crystal, space group, functional, volume [Å³/atom]
Ta68CsS8, Cmmm, r²SCAN, 19.4
Pt2MgLi, Fm-3m, r²SCAN, 14.1
GaNdCl4, I4_1/amd, r2SCAN+rVV10, 26.5
MgTlLi2SbSe4, P6_3mc, r2SCAN+rVV10, 23.9